DFT results

With DFT-HSE06, we obtain for Cs₂CrSe₃ (cesium chromium selenide) (Cmcm) a calculated single-spin-channel band gap of 2.72 eV.